Calculated properties

With PET-MAD-S 1.6 (machine-learned potential), we obtain for Ti3AlSi2 (space group P6_3/mmc, no. 194) a lowest optical phonon at the zone centre (negative if imaginary) of 77.60 cm⁻¹.
With rigid-ion Morse (force field), we obtain for TiSiO4 (space group P2) a lowest optical phonon at the zone centre (negative if imaginary) of -105.9 cm⁻¹.
Calculations on ZrTaC2 (space group R-3m, no. 166) with r2SCAN yield a lowest optical phonon at the zone centre (negative if imaginary) of 143.3 cm⁻¹.
Calculations on Ca2RuSnO6 (space group I4/m, no. 87) with SevenNet-0 (machine-learned potential) yield a lowest optical phonon at the zone centre (negative if imaginary) of -167.5 cm⁻¹.
Calculations on Co2NiSi6 (space group I4/mmm, no. 139) (biaxially strained by +2.4% in the (001) plane) with GFN1-xTB (tight binding) yield a lowest optical phonon at the zone centre (negative if imaginary) of -46.56 cm⁻¹.
Calculations on zinc blende aluminum phosphide (biaxially strained by -3% in the (110) plane) with PBEsol yield a lowest optical phonon at the zone centre (negative if imaginary) of 450.9 cm⁻¹.
With PBE, we obtain for InAlP2 (space group P3m1, no. 156) ((0001) biaxial strain, ε∥ = +1%, ε⊥ = 0) a lowest optical phonon at the zone centre (negative if imaginary) of 48.21 cm⁻¹.
Calculations on a two-dimensional (2D) nanosheet of BN (boron nitride) (biaxial in-plane strain ε = +1%) with r2SCAN yield a lowest optical phonon at the zone centre (negative if imaginary) of 831.2 cm⁻¹.
With PET-OMat-S (machine-learned potential), we obtain for HfSi2CGe2 (space group Imm2, no. 44) a lowest optical phonon at the zone centre (negative if imaginary) of 50.97 cm⁻¹.
With revPBE, we obtain for In2AlAs3 (space group Imm2, no. 44) a lowest optical phonon at the zone centre (negative if imaginary) of 54.64 cm⁻¹.
With PET-OMAD-S (machine-learned potential), we obtain for α-cadmium sulfate (biaxially strained by +1.5% in the (001) plane) a lowest optical phonon at the zone centre (negative if imaginary) of 63.59 cm⁻¹.
Calculations on Al2SeS (space group P-6m2, no. 187) (at the lattice parameters of Ga2SeS) with PET-OMAD-S+D3(BJ) (machine-learned potential) yield a lowest optical phonon at the zone centre (negative if imaginary) of 37.12 cm⁻¹.
Calculations on a sheet of GeSSe (-1.5% biaxial strain in its plane) with LDA yield a lowest optical phonon at the zone centre (negative if imaginary) of 120.7 cm⁻¹.
With revPBE, we obtain for GaAlCO (space group P3m1, no. 156) a lowest optical phonon at the zone centre (negative if imaginary) of 147.4 cm⁻¹.
Calculations on GaSbSeTe2 (space group Imm2, no. 44) with MACE-MPA-0 (machine-learned potential) yield a lowest optical phonon at the zone centre (negative if imaginary) of -80.07 cm⁻¹.
With PBE, we obtain for a two-dimensional (2D) nanosheet of Ge2SSe a lowest optical phonon at the zone centre (negative if imaginary) of 78.57 cm⁻¹.
Calculations on In4Te2SeS (space group P3m1, no. 156) with MACE-MPA-0+D3(BJ) (machine-learned potential) yield a lowest optical phonon at the zone centre (negative if imaginary) of 14.93 cm⁻¹.
With PBE+D3(BJ), we obtain for Sn2GeSi (space group P-4m2, no. 115) (biaxially strained by +0.5% in the (001) plane) a lowest optical phonon at the zone centre (negative if imaginary) of 53.26 cm⁻¹.
With MACE-MPA-0+D3(BJ) (machine-learned potential), we obtain for chalcopyrite CuInSe2 (space group I-42d) (-1% uniaxial strain along [001]) a lowest optical phonon at the zone centre (negative if imaginary) of 52.00 cm⁻¹.
Calculations on ZnZrI6 (space group R3, no. 146) with LDA yield a lowest optical phonon at the zone centre (negative if imaginary) of 46.73 cm⁻¹.
Calculations on BaTiSb2 (space group I4/mmm, no. 139) with SevenNet-l3i5 (machine-learned potential) yield a lowest optical phonon at the zone centre (negative if imaginary) of -64.03 cm⁻¹.
With PET-MAD-S 1.6 (machine-learned potential), we obtain for Zr4Mo2ON (space group P-3m1, no. 164) a lowest optical phonon at the zone centre (negative if imaginary) of -83.48 cm⁻¹.
Calculations on Pb2HfTiO6 (space group Pmm2, no. 25) with SevenNet-l3i5 (machine-learned potential) yield a lowest optical phonon at the zone centre (negative if imaginary) of -70.55 cm⁻¹.
With PBEsol, we obtain for antifluorite magnesium plumbide a lowest optical phonon at the zone centre (negative if imaginary) of 173.3 cm⁻¹.
Calculations on hcp iridium ((0001) biaxial strain, ε∥ = +2%, ε⊥ = 0) with MEAM (force field) yield a lowest optical phonon at the zone centre (negative if imaginary) of 141.7 cm⁻¹.
Calculations on SrNb2C2 (space group P2/m, no. 10) with PET-OMat-S (machine-learned potential) yield a lowest optical phonon at the zone centre (negative if imaginary) of 102.7 cm⁻¹.
Calculations on PbSi2N4 (space group Pm) with GFN1-xTB (tight binding) yield a lowest optical phonon at the zone centre (negative if imaginary) of 54.51 cm⁻¹.
With MACE-MPA-0 (machine-learned potential), we obtain for Hg2SeTe (space group P-4m2) (on the lattice of Cd2SeTe) a lowest optical phonon at the zone centre (negative if imaginary) of 19.19 cm⁻¹.
With PBEsol, we obtain for ZnPbPAs (space group P3m1) a lowest optical phonon at the zone centre (negative if imaginary) of 33.40 cm⁻¹.
Calculations on a sheet of WS2 (-1% biaxial strain in its plane) with revPBE yield a lowest optical phonon at the zone centre (negative if imaginary) of 286.6 cm⁻¹.
Calculations on hexagonal diamond Si (space group P63/mmc) (+3.6% biaxial strain in the (0001) plane, other dimensions held) with LDA yield a lowest optical phonon at the zone centre (negative if imaginary) of 100.1 cm⁻¹.
With EAM (force field), we obtain for CoAl3 (space group Pm-3m) (+1.2% uniaxial strain along [111]) a lowest optical phonon at the zone centre (negative if imaginary) of -46.16 cm⁻¹.